With r2SCAN, we obtain for Sc6IrAg5 (Immm, No. 71) a L* value of 69, a redness (a*) of 7, a CIELAB b* of 9 and a CIELAB chroma C* of 11.

With r2SCAN, we obtain for LaY2GaC (P4/mmm, No. 123) a L* value of 75, a redness (a*) of 1, a CIELAB b* of -2 and a CIELAB chroma C* of 3.

With r2SCAN, we obtain for beta-niobium subcarbide (P-31m, No. 162) a L* value of 78, a redness (a*) of -1, a CIELAB b* of 4 and a CIELAB chroma C* of 4.

Calculations on Hf3CoTe (P21/m, No. 11) with r2SCAN yield a L* value of 76, a redness (a*) of 0.00, a CIELAB b* of 1 and a CIELAB chroma C* of 1.

With r2SCAN, we obtain for Rh2GaB2 (I4/mmm) a L* value of 64, a redness (a*) of 4, a CIELAB b* of -11 and a CIELAB chroma C* of 11.

Calculations on Hf4Ir7Ga6 (Im-3m, No. 229) with r2SCAN yield a L* value of 79, a redness (a*) of 1, a CIELAB b* of -3 and a CIELAB chroma C* of 3.

With r2SCAN, we obtain for La6Pd13Cd4 (Im-3m, No. 229) a L* value of 76, a redness (a*) of -3, a CIELAB b* of 4 and a CIELAB chroma C* of 5.

With r2SCAN, we obtain for Sc3PdZn3Ge2 (P-62m) a L* value of 75, a redness (a*) of 3, a CIELAB b* of -2 and a CIELAB chroma C* of 4.

Calculations on ordered YGa1.5Al0.5 (Cm, No. 8) with r2SCAN yield a L* value of 77, a redness (a*) of -1, a CIELAB b* of -3 and a CIELAB chroma C* of 3.

With r2SCAN, we obtain for La4Rh3Ge (Pmm2, No. 25) a L* value of 79, a redness (a*) of 1, a CIELAB b* of 2 and a CIELAB chroma C* of 3.

Calculations on TiVB3 (Cmcm) with r2SCAN yield a L* value of 78, a redness (a*) of 1, a CIELAB b* of 3 and a CIELAB chroma C* of 3.

With r2SCAN, we obtain for La2NiPdGe4 (Amm2, No. 38) a L* value of 74, a redness (a*) of -1, a CIELAB b* of 2 and a CIELAB chroma C* of 3.